DFT results

hafnon (HfSiO₄), Si-on-Hf antisite defect next to a Si-on-Hf antisite defect, lowest formation energy configuration for each q by DD-r²SCAN (remark: not checked against measurements) => lowest eigenvalue of the elastic dipole tensor in charge state 0 (positive for lattice expansion) -48.4 eV, second-largest principal component of the elastic dipole tensor for charge state 0 (positive if the defect expands the lattice) -12.4 eV, highest principal component of the elastic dipole tensor, P_max (charge state 0, positive for expansion of the host) 4.4 eV
GaAs, vacancy on the Ga sublattice next to S replacing As, lowest formation energy configuration for each q by HSE06 (remark: the spin is unsure) => lowest eigenvalue of the elastic dipole tensor in charge state 0 (positive for lattice expansion) -9.5 eV, second-largest principal component of the elastic dipole tensor for charge state 0 (positive if the defect expands the lattice) -9.5 eV, highest principal component of the elastic dipole tensor, P_max (charge state 0, positive for expansion of the host) 0.1 eV
monoclinic HfO₂, Sc replacing Hf next to Lu replacing Hf, lowest formation energy configuration for each q by HSE06 (remark: not checked against measurements) => lowest eigenvalue of the elastic dipole tensor in charge state 0 (positive for lattice expansion) 5.1 eV, second-largest principal component of the elastic dipole tensor for charge state 0 (positive if the defect expands the lattice) 9.4 eV, highest principal component of the elastic dipole tensor, P_max (charge state 0, positive for expansion of the host) 15.5 eV
corundum (Al₂O₃), Zr replacing Al next to Mg replacing Al, lowest formation energy configuration for each q by HSE06 (remark: the supercell may bias an open shell's anisotropy; not checked against measurements) => lowest eigenvalue of the elastic dipole tensor in charge state -1, with the Fermi level at the VBM (positive for lattice expansion) 18.8 eV, intermediate principal component of the defect elastic dipole in charge state -1, Fermi energy at the valence-band maximum, positive for a defect that expands the host 30.2 eV, highest elastic dipole principal value for the defect with charge -1, Fermi level at the top of the valence band (expansion positive) 32.9 eV
4H-SiC (#186), O in an interstitial position next to Mg replacing Si, lowest formation energy configuration for each q by r2SCAN (remark: not checked against measurements) => lowest eigenvalue of the elastic dipole tensor in charge state -2, with the Fermi level at the VBM (positive for lattice expansion) 14.7 eV, intermediate principal component of the defect elastic dipole in charge state -2, Fermi energy at the valence-band maximum, positive for a defect that expands the host 23.7 eV, highest elastic dipole principal value for the defect with charge -2, Fermi level at the top of the valence band (expansion positive) 35.7 eV